| Compound | Symmetry | Functional | Volume [Å³ per atom] |
|---|---|---|---|
| CaK2S4Zr | P2/m, no. 10 | GGA-PBEsol | 24.0 |